First-principles data

KNiO2 [C2/m] by DFT-r2SCAN -> density 3.13 g/cm³, cohesive energy 4.14 eV/atom
Ca2TiF6 [P-1] by DFT-r2SCAN -> energy of formation -3.87 eV per atom
Ba3Sc4O9 [P63/m] by DFT-r2SCAN -> density 5.24 g/cm³, energy above competing phases 49 meV/atom, cohesive energy 6.46 eV/atom
ZnGa2SiS6 [P2] by r2SCAN+rVV10 -> energy of formation -0.84 eV per atom
Hf2N2S [Immm] by derived from evGW0 from r2SCAN and from G0W0@r2SCAN -> widening by evGW0 of the gap by G0W0 0.12 eV
K3TlSc2S6(110) surface [C2/m] by DFT-r2SCAN -> surface energy 0.44 J/m²
LuCo4Ge2(211) surface [P42/mnm] by DFT-r2SCAN -> work function 4.30 eV
CaBi2TeSe3 [R3m] by DFT-r2SCAN -> density 6.38 g/cm³, energy above competing phases 12 meV/atom, cohesive energy 3.28 eV/atom
NaMn3O6 [Cmcm] by r2SCAN+U+rVV10 -> volume 12.2 Å³ per atom
CoSnO4 [R-3m] by r2SCAN+U+rVV10 (remark: the magnetic order is undecided) -> net moment 0.17 μB per atom
InSiPS2 [P3m1] by r2SCAN+rVV10 -> density 3.67 g/cm³, energy above competing phases 78 meV/atom, cohesive energy 3.95 eV/atom
Mo19O48 [P2] by r2SCAN+U -> volume 18.1 Å³ per atom
Rb2NiSe3 [Pnma] by DFT-r2SCAN -> density 4.32 g/cm³
In5AlO4 [C2/m] by DFT-r2SCAN -> density 6.69 g/cm³, cohesive energy 4.26 eV/atom, states at Fermi level 0.142 per eV per atom
YPdPt6Al4 [I4/mmm] by DFT-r2SCAN -> density 13.28 g/cm³, energy above competing phases 48 meV/atom, cohesive energy 5.80 eV/atom, states at Fermi level 0.30 per eV per atom
Y9C [P63/mmc] by DFT-r2SCAN -> energy of formation -0.12 eV per atom